amorphous In-Ga-Zn oxide (In:Ga:Zn = 1:2:1), O atom (bonded to 3 Ga; 1.85 Å from the defect) at interstitial H (charge +1; as a hydroxyl; nearest metals Ga at 2.3 Å, Zn at 2.4 Å, Ga at 2.5 Å, Zn at 2.7 Å and Ga at 2.9 Å) / r2SCAN (remark: not checked against measurements; a learned potential made the glass; without the cell's charged background, about 0.2 eV higher per unit of positive charge; with the core hole its sign may differ) / O 1s XPS binding energy shift (initial-state approximation) referenced to the mean of all O sites in the defect-free film 0.56 eV / initial-state ΔBE(O 1s) vs. the same atom without the defect 0.29 eV
α-cristobalite SiO2(101) with 4.9 Q³ silanols per nm², reaction O-H* + SiMe3(NMe2) → O-SiMe3* + HNMe2 (SiMe3(NMe2) = (dimethylamino)trimethylsilane), 1.63 nm² supercell, gas pressure 10 Pa / transition-state theory on ωB97M-V//r2SCAN+rVV10 (remark: r2SCAN+rVV10 missed its lab check on sticking probabilities) / lg(r_net / s⁻¹) per site, competing pathways excluded, T = 150 °C 1.3 / lg(r_net / s⁻¹) per site, competing pathways excluded, T = 250 °C 0.5 / lg(r_net / s⁻¹) per site, competing pathways excluded, T = 350 °C 0.1 / lg(r_net / s⁻¹) per site, competing pathways excluded, T = 450 °C -0.3
Σ9 (111)/(-1-15)[1-10] asymmetric tilt grain boundary in CsCl-type IrAl / r2SCAN + Landauer transport (remark: this method missed its lab check on pure metals' clean boundaries; may not be converged) / resistance-area product 12.7 fΩ m² / average reflection probability R for electrons incident from the (111) grain 79.7 % / average reflection probability R for electrons incident from the (-1-15) grain 80.1 % / Landauer conductance per unit area 0.06287 ×10¹⁵ S/m²
gas-phase EI fragmentation CFClI2 + e⁻ → [CFI2]⁺ + Cl + 2e⁻ / CCSD(T)//ωB97X-D3(BJ) / thermochemical onset at 0 K 10.73 eV
surface decomposition of MoOCl2* to MoOCl* + Cl* on the Si termination of tetragonal-phase MoSi2(112) / RPBE//rev-vdW-DF2 / intrinsic activation energy of the surface step, from the adsorbed reactant 0.04 eV
gas-phase reaction SiMe3(acac) → SiMe3 + acac, acac: acetylacetonato / PBE0-D3(BJ) (remark: not checked against measurements) / DH_298 (bond dissociation enthalpy) 389.4 kJ/mol / molar reaction entropy Δ_rS_m at 298 K and 1 bar 191 J/(mol K)
amorphous Al2O3 with 7.2 OH per nm², reaction O-H* + Mo(NtBu)2(NMe2)2 → O-Mo(NtBu)2(NMe2)* + HNMe2 (Mo(NtBu)2(NMe2)2 = bis(tert-butylimido)bis(dimethylamido)molybdenum) at a full inhibitor layer of bis(dimethylamino)dimethylsilane (bound by SiMe2(NMe2)2 + H* → SiC4H12N* + C2H7N; 1.8 per nm²), 1.11 nm² cell, gas at 10 Pa / transition-state theory on r2SCAN+rVV10 (remark: not checked against measurements; an unconfirmed saddle; one patch of a glass that a learned potential made; the slab has a lower form; with estimated vibrations) / log10 of the rate constant of the reverse reaction in s⁻¹ at 250 °C 9.5 / log10 of the reactive uptake coefficient at 250 °C -15.6
wurtzite AlN (P63mc), Ni on Al's site, net spin 2 μB at charge -1 and 1 μB at charge -2 / DD-r2SCAN + one-dimensional multiphonon theory with HSE06 coupling (remark: other routes probably dominate; such values missed their lab check badly, and real capture can be far faster) / electron capture cross-section σn at 300 K via direct multiphonon emission, defect charge q = -1 before capture 5.6e-20 cm²
diamond cubic Si (Fd-3m), interstitial Sc, charge +1, spin 1, about C3v symmetry, nucleus: Si with 4 Si at 2.34 to 2.45 Å and 1 Sc at 2.82 Å, 2.82 Å from the atom with the most spin, mean of 3 alike / PBEsol on HSE06 geometries (remark: the ground state is unsure) / spin density integrated over the atom's Voronoi cell 0.087 electrons
clean W(110) surface, C atom (bonded to H and 2 C, and to W of the surface; C-C 1.43 to 1.46 Å, C-surface W 2.52 Å; one of 3 alike) of intact adsorbed benzene, 0.88 nm⁻² coverage / RPBE ΔSCF on r2SCAN+rVV10 geometries (remark: not checked against measurements) / core-level C 1s binding-energy shift (relative to C bonded to H and 2 C in gaseous C6H6, after adding the adsorbate-free surface's work function) -1.03 eV
gas-phase dissociative ionization e⁻ + Mg(iPr)Cl → MgCl + iPr⁺ + 2 e⁻ / B2GP-PLYP-D3(BJ)//ωB97X-D3(BJ) (remark: not checked against measurements) / thermochemical onset at 0 K 9.45 eV
isolated neutral O–Mn atom pair, energy: CM frame, scattering: classical, potential: repulsive part, state: lowest found / scalar-relativistic LDA (remark: not checked against measurements) / σm at 100 eV 1.90 Å² / σm at 300 eV 1.15 Å² / σm at 1000 eV 0.579 Å² / σm at 3000 eV 0.246 Å²
amorphous Ga-Zn oxide (Ga:Zn = 1:2), O atom (of those within 4 Å) whose 1s level changes most at interstitial H (charge -1) / r2SCAN ΔSCF (remark: not checked against measurements; a learned potential made the glass; without the cell's charged background, about 0.2 eV higher per unit of positive charge; some sites include a lasting rearrangement of the glass; most sites probably have a lower form) / avg. ΔBE(O 1s) (8 sites, vs. mean O BE of the defect-free film) -0.13 eV / minimum ΔEB(O 1s) over 8 sites, referenced to the mean for O in the defect-free film -0.69 eV / O 1s core-level binding energy shift relative to the O average in the defect-free film (maximum over 8 sites) 0.12 eV
polar orthorhombic (Pca21) ZrO2 with Ti on 12.5% of the cation sites, stress-free, one quasi-random Zr28Ti4O64 cell, uniform polarization reversal through the tetragonal structure / PBEsol (remark: the same calculation in r2SCAN+rVV10 missed its lab check; real films switch at far lower fields) / ideal coercive field from the steepest point of the switching energy profile, forward 8.4 MV/cm / intrinsic coercive field from the maximum slope of the switching path, backward 11.2 MV/cm
adsorbed PH3 on clean Pnma NiSi(010), with b the shortest cell edge, molecular adsorption, coverage 0.89 nm⁻² / RPBE (remark: the thin slab distorts; the surface is metastable, as it has a lower form; at best metastable, as a reacted form is lower in r2SCAN+rVV10) / shortest bond from adsorbate P to surface Ni 2.23 Å
N2H4* → 2 NH2* on NH-precovered Ir(111) (3.9 NH/nm²), slab cell with a surface area of 1.03 nm² / harmonic transition-state theory on RPBE//rev-vdW-DF2 (remark: the layer has a lower arrangement that the search missed; the search may have missed a lower arrangement of the layer) / log10 of the rate constant of the forward reaction in s⁻¹ at 200 °C 6.6 / log10 of the rate constant of the forward reaction in s⁻¹ at 300 °C 7.5 / log10 of the rate constant of the forward reaction in s⁻¹ at 400 °C 8.2 / common logarithm of the rate constant of the back reaction in s⁻¹ per site, at 300 °C and unit coverages 3.2
cyclo-CH2CH2CH2CHCH adsorption structure on Ru(10-11) / rev-vdW-DF2 / ZPE change on adsorption -0.05 eV / sum of net atomic Bader charges over the adsorbate -0.32 e / work function change upon adsorption at one adsorbate per 0.93 nm² -0.79 eV / highest-frequency harmonic mode of the adsorbate 3002 cm⁻¹
gallium antimonide, silicon substitutional on antimony, -1 charge state, excluding phonon scattering by free carriers / HSE06 (partly with r2SCAN force constants) + T-matrix and Boltzmann transport (remark: the same calculation in r2SCAN missed its lab check on dopants that give free carriers; the defect's scattering is probably a little low) / lattice heat conductivity for 1 × 10¹⁷ defects per cubic centimetre at 300 K 40.8 W/(m·K) / lattice thermal conductivity at 300 K for a defect concentration of 1 × 10¹⁸ cm⁻³ 40.6 W/(m·K) / phonon contribution to the thermal conductivity at 300 K with 1 × 10¹⁹ defects per cm³ 39.1 W/(m·K) / lattice thermal conductivity (LTC) with 1 × 10^20 defects/cm^3 at T = 300 K 29.8 W/(m·K) / κ_lat(300 K) at a defect concentration of 1×10²¹ cm⁻³ 12.9 W/(m·K)
gas-phase ion-pair formation e⁻ + Rh(chd) → Rh⁻ + chd⁺ + e⁻, chd: 1,3-cyclohexadiene / ωB97M-V//ωB97X-D3(BJ) (remark: not checked against measurements; an atom's spin-orbit lowering may be too small) / thermochemical onset at 0 K 8.92 eV
HNMe2 adsorbed on hydroxylated hexagonal La2O3(0001), with 10.0 OH per nm², molecular adsorption, coverage 0.83 nm⁻² / r2SCAN+rVV10 (remark: one of several forms of this termination; the surface is metastable, as it has a lower form; a bond of the surface opens) / surface deformation energy 0.19 eV / ΔE_def of the adsorbate 0.02 eV / interaction energy of the deformed adsorbate and surface -1.06 eV / adsorption energy contribution from nonlocal vdW correlation -0.32 eV
boron-doped zinc blende GaN, 6.25 at.% on the cation sublattice, fully relaxed Ga45B3N48 supercell, one special quasi-random structure / r2SCAN+rVV10 / effective coordination number around Ga 4.0 / mean bond length around Ga 1.940 Å / effective coordination number around B 3.9 / mean bond length around B 1.651 Å / effective coordination number around N 3.8 / mean bond length around N 1.903 Å
amorphous In-Ga mixed oxide with a molar In-to-Ga ratio of 3:1, O atom (bonded to 4 In; 3.66 Å from the defect) at an O vacancy holding one H (charge +1; as H on metal; the missing O was bonded to 4 In; nearest metals In at 2.0 Å, In at 2.4 Å, In at 2.5 Å, In at 2.6 Å and In at 3.2 Å) / r2SCAN (remark: not checked against measurements; a learned potential made the glass; without the cell's charged background, about 0.2 eV higher per unit of positive charge; with the core hole its sign may differ) / O 1s XPS binding energy shift (initial-state approximation) referenced to the mean of all O sites in the defect-free film 0.32 eV / initial-state ΔBE(O 1s) vs. the same atom without the defect -0.04 eV
hydrogen interstitial defect in amorphous In-Ga-Zn oxide of metal composition In:Ga:Zn = 4:2:3, mean value over the sites / r2SCAN (remark: a learned potential made the glass; not checked against measurements; the RPA puts such levels lower in energy; some of its traps are shallow in r2SCAN, and may ionise in a larger cell) / (+/-) level's depth below the conduction band minimum -0.96 eV / EC − ε(+1/-1) after any downhill hop in each charge state -0.99 eV
silicon nitride, lattice Si atom given an initial recoil energy, beta-Si3N4 lattice, 182-atom simulation box at 0 K, recoil from a site 4-fold coordinated by N, roughly 3° off [11-20], 25° off head-on with a bonded neighbor, N atom 1.6 Å along and 0.7 Å off the launch line / r2SCAN molecular dynamics / peak kinetic energy of the most energetic secondary recoil for a primary recoil of 11.9 eV 3.7 eV / peak kinetic energy of the most energetic secondary recoil for a primary recoil of 17.2 eV 5.6 eV / peak kinetic energy of the most energetic secondary recoil for a primary recoil of 20.6 eV 6.8 eV / peak kinetic energy of the most energetic secondary recoil for a primary recoil of 24.8 eV 8.4 eV / peak kinetic energy of the most energetic secondary recoil for a primary recoil of 29.7 eV 10.1 eV / peak kinetic energy of the most energetic secondary recoil for a primary recoil of 35.7 eV 12.3 eV
ZnSe (F-43m), perfect 60° dislocation, Burgers vector 1/2⟨110⟩, line along ⟨110⟩, glide plane (111), core structure: glide set, with a 5/7 ring and a single period, dipole array with cores 20 Å apart / r2SCAN (remark: the same calculation in HSE06 missed its lab check) / highest occupied electronic state of the two cores, referenced to the bulk valence band edge (bulk Eg = 1.88 eV) 1.05 eV / lowest empty electronic level of the two cores, referenced to the bulk Ev (Eg,bulk = 1.88 eV) 1.23 eV
Si(001)-(2×1) with spectator H adatoms and a single As atom buried directly below the reaction site, reaction Si2H6(g) → SiH3* + SiH3* (dissociative adsorption) at the two atoms of one dimer (bare Si and bare Si), in-plane supercell area 2.36 nm² / transition-state theory on RPBE//r2SCAN+rVV10 (remark: r2SCAN+rVV10 missed its lab check on barriers; a lower path may exist) / log10 of the number of barrier crossings per second per free site from the gas at 1 Torr, 400 °C -8.0 / log10 of the number of barrier crossings per second per free site from the gas at 1 Torr, 600 °C -5.5 / log10 of the number of barrier crossings per second per free site from the gas at 1 Torr, 800 °C -3.9 / log10 of the number of barrier crossings per second per free site from the gas at 1 Torr, 1000 °C -2.8
model native oxide of Cu: Cu2O(100), bridging OH coverage 5.6 per nm², HfCl4 adsorbed on a full inhibitor layer of butanethiol (bound by BuSH + OH* → C4H9S* + H2O; 5.6 per nm²), less one molecule per cell,, in-plane cell area 1.43 nm² / transition-state theory on r2SCAN+rVV10 (remark: not checked against measurements; with estimated vibrations) / decadic logarithm of the molecular desorption rate constant in s⁻¹ at 150 °C 12.9
interstitial F at the coincidence interface of C54 TiSi2(001) with Ta-terminated WC-type TaN(0001), one solute atom per 1.38 nm², matched at 7:19 surface cells, rotated by 4.2°, TaN strained by -1.2% and -1.8%, with a the shortest axis and c the longest / r2SCAN (remark: not checked against measurements; an idealized interface, with no sites tried inside the TaN; the host has moments that may be an artifact) / E_seg at the most stable site, relative to a bulk TiSi2 interstitial site (negative = bound) -2.82 eV
amorphous InGaZnO4 (cooled at 3 K/ps), O atom (bonded to 2 In, 1 Ga and 1 Zn; 2.71 Å from the defect) at interstitial H (charge -1; as H on metal; nearest metals Zn at 1.6 Å, Zn at 1.9 Å, In at 2.5 Å, Zn at 2.7 Å and In at 2.8 Å) / LAK on r2SCAN geometries (remark: such values missed their lab check; a learned potential made the glass; usually not the lowest form at this charge; includes a lasting rearrangement of the glass; the sign means little, as η is near 1) / ¹⁷O quadrupolar coupling constant C_Q -2.29 MHz
TiSi2 (Cmcm), 0.2 at.% excess Si / r2SCAN + dilute-defect thermodynamics (remark: this method missed its lab check on diffusion in compounds) / total effective barrier to diffusion via V_Si in the a direction at 300 °C, formation and migration included 2.30 eV / apparent activation energy of a-axis diffusion by the Si interstitial mechanism at 300 °C, including defect formation and migration 4.62 eV
Ti(CH3C(CH2)CH3)(CH3)Cl2* → Ti(CH3)Cl2* + CH3C(CH2)CH3* on the Al-terminated Al3Ti(110) surface / harmonic transition-state theory on rev-vdW-DF2 (remark: this method missed its lab check on barriers; the saddle is mainly another motion than the bond's breaking) / log10 of the rate constant of the forward reaction in s⁻¹ at 200 °C 4.7 / log10 of the rate constant of the forward reaction in s⁻¹ at 300 °C 6.1 / log10 of the rate constant of the forward reaction in s⁻¹ at 400 °C 7.1 / common logarithm of the rate constant of the back reaction in s⁻¹ per site, at 300 °C and unit coverages 5.1
amorphous multicomponent oxide with In, Ga and Zn cations in a mole ratio of 1:1:4, O atom (bonded to 1 In and 3 Zn at 1.98 to 2.27 Å), quenched structure 4, no defects / HSE06 on r2SCAN geometries (remark: such values missed their lab check; a learned potential made the glass; the sign means little, as η is near 1) / ¹⁷O quadrupolar coupling constant C_Q -2.11 MHz